Computed values

Ti2Si3C5 in Cm, monoclinic
functional: r²SCAN
remark: doubtful
conduction-band effective mass: 1.12 mₑ

Pt2Pd13 in P-1, triclinic, point defect V_Pd⁰ (site 1 of 7), Pd-rich limit, 30-atom supercell
functional: r²SCAN+rVV10
E_form: 1.35 eV

IrAl3 in P63/mmc, (0001) surface, 11.6 Å film
functional: r²SCAN
density of states N(E) averaged over approximately E_F ± 0.2 eV: 0.458 states/eV per atom

wurtzite-stannite MgCu2SiS4, point defect Re_Cu, 1/8 substitution
functional: MS2
remark: doubtful: differences from other cells or methods may come from unequal k-meshes, smearings or other settings
maximum atom-resolved spin moment: 1.011 μ_B

ordered Cd0.8Hg0.2S0.8Se0.2 in Cm, monoclinic, (010) facet, 4.2 Å slab
functional: HSE06
calculated VBM–CBM gap: 2.76 eV

ordered Sn0.5Ge0.5Se0.75Te0.25 in Pm, monoclinic, point defect Sb_Te (3-fold site), 1/4 substitution
functional: r²SCAN+rVV10
lattice constant a: 9.175 angstrom
lattice constant b: 4.031 angstrom
c lattice constant: 11.40 angstrom
avg. dopant–NN distance (3 neighbors): 2.737 angstrom
volumetric strain based on volume per atom: -1.282 %

CaF2-type platinum dialuminide, point defect Mg_Pt, 1/8 substitution
functional: r²SCAN
lattice constant a: 5.966 angstrom
avg. dopant–NN distance (8 neighbors): 2.797 angstrom
volumetric strain based on volume per atom: 3.160 %

La2RuNi3Si4 in P-4m2, tetragonal, point defect Fe_Ru, 1/4 substitution
functional: MACE-MPA-0 (machine-learned potential)
substitution energy E_sub: 0.77 eV